1. WRhPtNi in I-4m2: DFT-PBEsol θ<sub>D</sub> from the mean sound velocity 407.2 K
2. Cu<sub>2</sub>CrGaO<sub>4</sub> in No. 12: DFT-PBEsol θ<sub>D</sub> from the mean sound velocity 472.9 K